antifluorite rubidium sulfide was studied in DFT-PBEsol, where its formation energy equals -1.0 eV/atom. As measured, it has a formation enthalpy of -83.2 kcal/mol (298 K).
Within WC, GePbCSn (space group P3m1, No. 156) (remark: doubtful: it includes the strain energy of another functional's geometry) is found to have a formation energy of 0.8 eV/atom.
GaCu2Zn (space group P4/mmm, No. 123) was studied in SevenNet-l3i5 (machine-learned potential), where its formation energy equals -0.1 eV/atom.
Within DFT (LDA), ordered Hf0.5Zr0.5O2 (space group Pmmn, No. 59) (remark: doubtful: it includes the strain energy of another functional's geometry) is found to have a formation energy of -3.9 eV/atom.